Simulation summary

ordered Zn0.5Cd0.25Hg0.25Te0.75Se0.25 (space group Cm, monoclinic); SevenNet-0+D3(BJ) (machine-learned potential); Voigt–Reuss–Hill shear modulus 11.20 GPa; aggregate Young's modulus Y (VRH) 31.11 GPa; maximum zone-centre vibrational frequency of the computational cell 182.0 1/cm; excess enthalpy over a mechanical mixture of I-42m Zn2CdHgSe4 and I-42m Zn2CdHgTe4 7.080 meV/atom; Poisson's ratio (Hill) 0.389; longitudinal sound velocity v_l (polycrystalline) 3.136 km s⁻¹
In6Ga2TeSe5S2 (space group Cm); MACE-MPA-0+D3(BJ) (machine-learned potential); Voigt–Reuss–Hill shear modulus 16.80 GPa; aggregate Young's modulus Y (VRH) 42.45 GPa; maximum zone-centre vibrational frequency of the computational cell 279.2 1/cm; excess enthalpy over a mechanical mixture of R3m In3GaSe3S and R3m In3GaTe3S 6.527 meV/atom; Poisson's ratio (Hill) 0.263